First-principles data

SiO₂ (space group Cmc2₁, orthorhombic), F at the O position (site 2 of 5), site fraction 1/16 by TM -> net magnetic moment of the simulation cell (spin only) 1 μ_B, largest atomic spin magnetic moment 0.154 μ_B
Ti3Ru (space group P4/mmm), Ta substituting for Ti (14-fold site), 1 in 24 by GGA-PBEsol -> DOS within ~0.4 eV of E_F 1.141 states/eV per atom
BaIrPdO6 (space group P312) by BEEF-vdW (remark: doubtful: it includes the strain energy of another functional's geometry) -> formation enthalpy -1.1 eV per atom
LaCuIn₂, thin (001)-oriented layer, ~11 Å thick, indexed on the ordered crystal's axes, outermost In replaced by Ga by GGA-PBEsol -> average nearest-neighbor distance 2.773 angstrom, separation of the outermost nuclei along the surface normal 9.525 angstrom, shortest interatomic distance between a substituted site and the remainder of the film 2.660 angstrom